First-principles data

| Compound | System | Theory | Remark | Isotropic ²⁷Al HFCC [MHz] | Axial part b of the aluminum-27 hyperfine interaction (A∥ = A_iso + 2b) [MHz] |
|---|---|---|---|---|---|
| corundum (Al2O3) | substitutional molybdenum on the aluminum site, charge +1, spin 1, about C1 symmetry, nucleus: Al with 6 O at 1.82 to 2.01 Å, 2.87 Å from the atom with the most spin | HSE | the isotropic part lacks core polarization | 6.03 | 0.81 |
| AlN | substitutional carbon on the nitrogen site adjacent to substitutional hafnium on the aluminum site, charge +1, spin 1/2, about C3v symmetry, nucleus: Al with 4 N at 1.88 to 1.95 Å, 7.05 Å from the atom with the most spin | r2SCAN on HSE06 geometries | the isotropic part lacks core polarization | 0.57 | 0.34 |